We ran LAK on r²SCAN geometries on an In atom (with a share of the trapped electrons; neighbours O at 2.19, 2.21, 2.22, 2.34 and 2.52 Å; nearest metal In at 2.66 Å; 4.64 Å from the defect) at an O vacancy holding one H (charge -1; as H on metal; the missing O was bonded to 1 In, 1 Ga and 1 Zn; nearest metals Zn at 1.5 Å, Ga at 2.0 Å, In at 2.8 Å, In at 3.2 Å and Ga at 3.3 Å) in a-InGaZnO₄ cooled at a rate of 270 × 10¹² K/s (remark: such values missed their lab check, which had only other elements; a learned potential made the glass; it may ionize in a larger cell; metals trap two of the electrons, and in HSE06 such forms are almost never as stable as charge +1) and found that its QCC C_Q for In-115 is -336 MHz and its quadrupolar asymmetry parameter ηQ is 0.74.